DFT results

When PtCo3 (Pmmn) is calculated with DFT (r2SCAN), the mean Bader charge (Co) is 0.30 e and the mean Bader charge (Pt) is -0.90 e. We ran r²SCAN+rVV10 on C7H12O6 (P21) and found that its mean Bader charge (C) is 0.59 e, its mean Bader charge (H) is 0.25 e and its mean Bader charge (O) is -1.19 e. We ran DFT (r2SCAN) on Cu3PdHf2 (P4mm) and found that its mean Bader charge (Hf) is 1.58 e, its mean Bader charge (Pd) is -1.12 e and its mean Bader charge (Cu) is -0.68 e. We ran r²SCAN+rVV10 on PaRb2At6 (Fm-3m) and found that its mean Bader charge (Rb) is 0.87 e, its mean Bader charge (Pa) is 1.95 e and its mean Bader charge (At) is -0.62 e. When CuP4Se3I (Cmce) is calculated with r²SCAN+rVV10, the mean Bader charge (Cu) is 0.38 e, the mean Bader charge (P) is 0.18 e, the mean Bader charge (Se) is -0.22 e and the mean Bader charge (I) is -0.42 e. We ran DFT (r2SCAN) on PdAuO2 (C2/m) and found that its mean Bader charge (Pd) is 1.22 e, its mean Bader charge (Au) is 0.50 e and its mean Bader charge (O) is -0.86 e. When Fr2VCl6 (I4/mmm) is calculated with r²SCAN+U+rVV10, the mean Bader charge (Fr) is 0.89 e, the mean Bader charge (V) is 1.95 e and the mean Bader charge (Cl) is -0.62 e. We ran DFT (r2SCAN) on double perovskite NbHoSr2O6 and found that its mean Bader charge (Sr) is 1.62 e, its mean Bader charge (Ho) is 2.16 e, its mean Bader charge (Nb) is 2.87 e and its mean Bader charge (O) is -1.38 e. We ran DFT (r2SCAN) on WTiZnO6 (P-31c) and found that its mean Bader charge (Zn) is 1.47 e, its mean Bader charge (Ti) is 2.33 e, its mean Bader charge (W) is 3.12 e and its mean Bader charge (O) is -1.15 e. We ran DFT (r2SCAN) on Pt6NiCo (P4/mmm) and found that its mean Bader charge (Co) is 0.79 e, its mean Bader charge (Ni) is 0.53 e and its mean Bader charge (Pt) is -0.22 e. We ran DFT (r2SCAN) on Co2Zr3 (Immm) and found that its mean Bader charge (Zr) is 1.09 e and its mean Bader charge (Co) is -1.64 e. We ran r²SCAN+rVV10 on BiTl2CsI6 (R3) and found that its mean Bader charge (Cs) is 0.84 e, its mean Bader charge (Tl) is 0.59 e, its mean Bader charge (Bi) is 1.22 e and its mean Bader charge (I) is -0.54 e. When Pt2AcLiGe2 (P-3m1) is calculated with DFT (r2SCAN), the mean Bader charge (Li) is 0.87 e, the mean Bader charge (Ac) is 1.81 e, the mean Bader charge (Pt) is -1.38 e and the mean Bader charge (Ge) is 0.04 e. When CsAgPu2S4 (Cmcm) is calculated with r²SCAN+rVV10, the mean Bader charge (Cs) is 0.79 e, the mean Bader charge (Ag) is 0.29 e, the mean Bader charge (Pu) is 1.81 e and the mean Bader charge (S) is -1.18 e. We ran r²SCAN+rVV10 on Fr3AuI6 (Immm) and found that its mean Bader charge (Fr) is 0.82 e, its mean Bader charge (Au) is 0.09 e and its mean Bader charge (I) is -0.43 e. We ran DFT (r2SCAN) on Sc2ZrGa (P4/mmm) and found that its mean Bader charge (Sc) is 1.08 e, its mean Bader charge (Zr) is -0.11 e and its mean Bader charge (Ga) is -2.05 e. We ran DFT (r2SCAN) on PtNiLa3 (P21/m) and found that its mean Bader charge (La) is 1.03 e, its mean Bader charge (Ni) is -1.10 e and its mean Bader charge (Pt) is -1.99 e. We ran DFT (r2SCAN) on In6Zn3Sr2 (P-62m) and found that its mean Bader charge (Sr) is 1.39 e, its mean Bader charge (Zn) is -0.44 e and its mean Bader charge (In) is -0.24 e. When Zr2PS (R3m) is calculated with DFT (r2SCAN), the mean Bader charge (Zr) is 1.63 e, the mean Bader charge (P) is -1.84 e and the mean Bader charge (S) is -1.43 e. We ran DFT (r2SCAN) on Cd3Nb (Pm-3m) and found that its mean Bader charge (Nb) is 0.76 e and its mean Bader charge (Cd) is -0.25 e. When ZnSn2F6 (C2/m) is calculated with r²SCAN+rVV10, the mean Bader charge (Zn) is 1.50 e, the mean Bader charge (Sn) is 1.63 e and the mean Bader charge (F) is -0.79 e. When Al2RhFe (P4/mmm) is calculated with DFT (r2SCAN), the mean Bader charge (Fe) is -1.30 e, the mean Bader charge (Rh) is -2.27 e and the mean Bader charge (Al) is 1.78 e. When LuNiC2 (Amm2) is calculated with DFT (r2SCAN), the mean Bader charge (Lu) is 1.85 e, the mean Bader charge (Ni) is 0.12 e and the mean Bader charge (C) is -0.98 e. We ran DFT (r2SCAN) on SnAu3Ca2 (Pmm2) and found that its mean Bader charge (Ca) is 1.44 e, its mean Bader charge (Au) is -0.91 e and its mean Bader charge (Sn) is -0.15 e.